DFT results

Compound, Space group, System, Theory, Remark, Result
hydrogen-terminated germanium (110) with one Ge-H bond per top-layer atom, -, "etch step (*Ge)(*GeH)2GeH + H2(g) → (*Ge)(*GeH)GeH2 + *GeH2 (H2 breaking the Ge-Ge chain bond), 1.36 nm² cell", transition-state theory on HSE06-D3(BJ)//r2SCAN+rVV10 with a CCSD(T) cluster correction, r2SCAN+rVV10 missed its lab check on barriers, log10 of the reaction rate per free site in s⁻¹ from the gas phase at 1 Torr and 25 °C -47.8; log10 of the reaction rate per free site in s⁻¹ from the gas phase at 1 Torr and 250 °C -25.1; log10 of the reaction rate per free site in s⁻¹ from the gas phase at 1 Torr and 600 °C -13.0
"Si-H bond breaking in SiF3-H (etch species: OH⁻, solvent: water)", -, "3 further explicit waters, etchant at 1 mol/L, an alternative to the lowest path found, associative path", ωB97M-V/C-PCM//B3LYP-D4, "this method missed its lab check; rough, as a constrained structure stands in for a saddle", ΔG‡ at 25 °C (maximum rise in G from the reactants or any prior minimum) 109.5 kJ/mol
methylated silica glass (SiCOH) with equal numbers of methyl groups and Si atoms (simulation cell Si22C22O33H66), -, "reaction Si-O + HF → Si-F + H-O of one molecule with one Si-O bond, at one 1.63 Å bond picked as typical, with the attacked Si bonded to 3 O and 1 C, and the leaving O to 2 Si at an angle of 148° to the bond", r2SCAN+rVV10, this method missed its lab check on reaction energies; the glass is a bond-switching model, "ΔG_rxn (25 °C, each gas at 1 bar) 0.15 eV; ΔG_rxn (400 °C, each gas at 1 bar) 0.70 eV; ΔG_rxn (900 °C, each gas at 1 bar) 1.41 eV"
F on O's site in a stack of amorphous SiO2 between Mo(110) electrodes with 1.8 more O per nm², -, "3.2 Å from the electrode's outer plane at interface 1, in the amorphous SiO2, at a site bonded to 2 Mo + 1 Si, 8.9×10¹³ per cm²", PBEsol, one site in one model; the defect moves or rebonds away from this site; includes another atom's leaving its site, "defect-induced gain in Bader electrons of the electrode -0.13; q_B(F), the net Bader charge -0.87 e"
Cu(111) (clean surface), -, "reaction [C6H4N3]* + Ru(tmm)(CO)3 → [C6H4N3]Ru(tmm)(CO)2* + CO (Ru(tmm)(CO)3 = tricarbonyl(trimethylenemethane)ruthenium) at a full inhibitor layer of benzotriazole (bound by benzotriazole → C6H4N3* + ½ H2; 4.7 per nm²), less one molecule per cell,, 1.48 nm² cell, gas at 10 Pa", transition-state theory on rev-vdW-DF2//r2SCAN+rVV10, not checked against measurements; with estimated vibrations, "log10 of the site-normalised net rate (s⁻¹) at 150 °C, parallel reactions not considered -23.6; log10 of the site-normalised net rate (s⁻¹) at 250 °C, parallel reactions not considered -19.2; log10 of the site-normalised net rate (s⁻¹) at 350 °C, parallel reactions not considered -16.2"
β-Si3N4(0001) with 6.0 NH2 and 6.0 NH per nm², -, "N atom (in C4H14N3Ti; bonded to 2 C and Ti; accepting an H bond from N; one of 2 alike) of the adsorbed product of the step N-Ti(NMe2)3* + NH3 → N-Ti(NH2)(NMe2)2* + HNMe2 (earlier: Ti(NMe2)4 binds at N-H and loses NMe2 as HNMe2), coverage 0.67 per nm²", r2SCAN ΔSCF on r2SCAN+rVV10 geometries, "its lab check passed, but had no case like this; the product may have lower forms", "N 1s binding energy (referenced to the vacuum level of the adsorbate-free surface, calibrated to one measured line) 402.03 eV; E_B(N 1s) − E_B(substrate N 1s) 1.61 eV; N 1s XPS shift due to initial-state effects, measured from the substrate's own peak 1.41 eV; N 1s final-state shift vs. the substrate line 0.20 eV"
Mg substituting for Si at the Σ11 (113)[1-10] symmetric tilt grain boundary in fluorite CoSi2, -, 1.07 solute atoms per nm², r2SCAN, -, minimum Mg–Co separation 2.49 Å; minimum Mg–Si separation 2.63 Å; solute-induced expansion normal to the boundary (relative to the clean boundary) 0.06 Å
W(110) (clean surface), -, "reaction [C4H7O]* + Hf(MeCp)2Me(OMe) → Me* + [C4H7O]Hf(MeCp)2(OMe)* (Hf(MeCp)2Me(OMe) = methoxo(methyl)bis(methylcyclopentadienyl)hafnium) at a full inhibitor layer of butanal (bound by butanal → C4H7O* + ½ H2; 4.0 per nm²), 1.48 nm² cell, gas at 10 Pa", transition-state theory on optB88-vdW//r2SCAN+rVV10, "not checked against measurements; from a constrained structure, not a true saddle; with estimated vibrations", "log k (base 10, k in s⁻¹) for the surface reaction from the adsorbed state at 250 °C -14.7"
"TiN (100), bare", -, "reaction SiMe3(NHSiMe3) → SiMe3* + NHSiMe3* (SiMe3(NHSiMe3) = hexamethyldisilazane), 1.16 nm² cell", r2SCAN+rVV10, this method missed its lab check on barriers; crowded by its periodic images, "E_TS − E_IS, with the adsorbed state as initial state (IS) 1.36 eV; transition-state energy relative to the separated reactants 0.36 eV"
TiC, Fm-3m, "O randomly substituted for C, 2.9 per 100 lattice sites, or 6% of the C sites", PBEsol, -, typical O–O nearest-neighbor distance 4.53 Å; typical distance d(O–C) to the closest C atom 3.01 Å; typical distance d(O–Ti) to the closest Ti atom 2.17 Å; typical C–C nearest-neighbor distance 3.02 Å; typical distance d(C–Ti) to the closest Ti atom 2.13 Å; typical Ti–Ti nearest-neighbor distance 3.01 Å
4H-SiC, -, "Zr at the Si position (Zr_Si), 4H polytype, charge 0, on the Si site with 4 C at 1.88 to 1.89 Å, atom: C with 4 Si at 1.91 to 1.93 Å and 1 Zr at 3.01 Å, 3.0 Å from the defect", r2SCAN ΔSCF, such values missed their lab check, C 1s core-level shift relative to the same site in the perfect crystal 0.23 eV; C 1s XPS chemical shift vs. the mean of all carbon sites in the defect-free crystal 0.25 eV; initial-state contribution to the C 1s core-level shift relative to the same site in the perfect crystal 0.35 eV; screening contribution to the C 1s binding-energy shift with respect to the corresponding site in the pristine crystal -0.12 eV
the reaction Ti(CH3CH(CH2)CH3)Cl3* → Ti(CH3C(CH2)CH3)Cl3* + H* on Al-terminated Al3Ti(110), -, -, harmonic transition-state theory on optB88-vdW//rev-vdW-DF2, the same calculation in rev-vdW-DF2 missed its lab check on barriers; further bonds break past the saddle, "log10 of the rate constant of the forward reaction in s⁻¹ at 200 °C 6.3; log10 of the rate constant of the forward reaction in s⁻¹ at 300 °C 7.5; log10 of the rate constant of the forward reaction in s⁻¹ at 400 °C 8.3; log10 of the site-normalized backward rate constant in s⁻¹ at unit coverages, 300 °C 10.7"
SiCl4 adsorbed on α-cristobalite SiO2(101) with 4.9 F per nm², -, "coverage 0.61 per nm², intact", rev-vdW-DF2//r2SCAN+rVV10, not checked against measurements, "electronic adsorption energy ΔE_ads, exothermic negative -0.30 eV"
ZnCl2 as a crystalline solid, -, "layered structure, space group P42/nmc, 2 formula units per primitive cell", r2SCAN-D4//rev-vdW-DF2, the same calculation in rev-vdW-DF2 missed its lab check on differences between like compounds; melting and decomposition are ignored, common logarithm of the equilibrium vapor pressure in Pa at 25 °C -11.9; common logarithm of the equilibrium vapor pressure in Pa at 275 °C -0.4; common logarithm of the equilibrium vapor pressure in Pa at 325 °C 0.8; common logarithm of the equilibrium vapor pressure in Pa at 375 °C 1.7; equilibrium sublimation temperature at p = 1 Torr 671 K
polar Pca2₁ phase of Hf0.5Zr0.5O2 with 6.25 cat.% Ca and compensating vacancies on 3.12% of O sites, -, "(111) film at 0% biaxial strain, one quasi-random Hf15Zr15Ca2O62 cell, single domain, axis 1 the long one and 3 along the polarization as counted from fluorite", PBEsol, not checked against measurements, stiffness coefficient C11 344 GPa; stiffness coefficient C22 358 GPa; stiffness coefficient C33 363 GPa; stiffness coefficient C23 125 GPa; stiffness coefficient C13 116 GPa; stiffness coefficient C12 142 GPa
gaseous Ir(PMe3), -, name: (trimethylphosphine)iridium, binary-encounter-Bethe (BEB) theory on Hartree-Fock orbitals with an ωB97M-V threshold, not checked against measurements; Hartree-Fock's electronic state may differ from DFT's, "k_iz (Maxwellian, T_e = 2 eV) 1.5e-15 m³/s; k_iz (Maxwellian, T_e = 3 eV) 7.8e-15 m³/s; k_iz (Maxwellian, T_e = 5 eV) 3.7e-14 m³/s; k_iz (Maxwellian, T_e = 10 eV) 1.6e-13 m³/s"